We ran r2SCAN+rVV10 on I6PbPt (P-31c) and found that its ΔHf is -0.3 eV per atom. When MnO8Sn3 (Pmmm) is calculated with r2SCAN+rVV10, the ΔHf is -1.9 eV per atom.